Calculated properties

Calculations on gas-phase ligand exchange between WH2F4 and SiH4 to form WH3F3 and SiH3F with PBE0-D3(BJ)//ωB97X-D3(BJ) (remark: not checked against measurements; a structure keeps a stray imaginary mode) yield a 298 K activation enthalpy for the singlet channel measured from the separated-reactant asymptote of 16.0 kJ/mol.
Calculations on the reaction Ni(EtCp)2(g) + 7 N2H4(g) → Ni(s) + 14 HCN(g) + 16 H2(g) with optB88-vdW//rev-vdW-DF2 (remark: this method missed its lab check, putting depositions too far uphill) yield a ΔE_elec of reaction of 15.12 eV, a reaction free energy ΔG(T = 200 °C, p_i = 1 bar for each gas) of -3.94 eV, a reaction free energy ΔG(T = 300 °C, p_i = 1 bar for each gas) of -6.99 eV and a reaction free energy ΔG(T = 400 °C, p_i = 1 bar for each gas) of -10.08 eV.
Calculations on the reaction Li* + F* + 2 NMe3(g) → Li vacancy + LiF(NMe3)2(g) at a top Li atom (originally bonded to 5 F) on LiF surface with (100) orientation (1.18 nm² cell) with ωB97M-V//r2SCAN+rVV10 (remark: not checked against measurements) yield a net reaction energy per atom removed of 2.42 eV.
Calculations on (Ga, F) co-substituted perovskite SrZrO3 (1 Ga on Zr sites and 1 F on O sites per 8 formula units) (lowest arrangement found, stress-free, space group P1) with r2SCAN+rVV10 (remark: not checked against measurements) yield a max. O displacement from ideal site of 0.50 Å and a max. F displacement from ideal site of 0.38 Å.